DFT results

According to mTASK, Hg2Pb2Te5Zn in I-4m2, No. 119 (with the lattice vectors of Cd2Hg2ZnTe5) has a mean electron effective mass of 0.35 m_e.

At the r²SCAN level, Nb3CoNi2Si3 in P3m1 (-1% biaxial strain in the (0001) plane) (remark: doubtful: the average over energy may be far from the value at the Fermi level itself, and can even change the other way) shows a density of states within about 0.2 eV of the Fermi level of 0.490 states/eV per atom.

According to LDA, AgAsF4 in P4/mmm, No. 123 has a theoretical smallest direct gap of 1.464 eV.

According to r2SCAN+D3(BJ), SbSe2 in C2/m, No. 12 (C2/m before relaxation) has a formation energy of -0.24 eV/atom.

According to PET-OMat-S+D3(BJ) (machine-learned potential), Ga2SeTe in P3m1, No. 156 has a shear modulus (Hill average) of 17.84 GPa, a Young's modulus (Hill average) of 44.27 GPa, an elastic constant C11 of 78.33 GPa, an elastic constant C12 of 22.28 GPa, an elastic constant C13 of 10.47 GPa and an elastic constant C33 of 35.72 GPa.

At the MACE-MPA-0 (machine-learned potential) level, Fe4MoTa in P-3m1, No. 164 shows a bulk modulus of 192 GPa.

At the SCAN level, CrSSe in P3m1, No. 156 (with the lattice vectors of VSeS) shows a density of states within about 0.2 eV of the Fermi level of 0.468 states/eV per atom, a mean Fermi velocity of 3.870 10⁵ m/s, a spin polarisation near the Fermi level of 67.77 % and a largest spin moment on one atom of 2.507 μB.

At the LDA level, Ti2AlRuN4 in P-6m2 (remark: doubtful: it includes the strain energy of another functional's geometry) shows a formation energy of -1.07 eV/atom.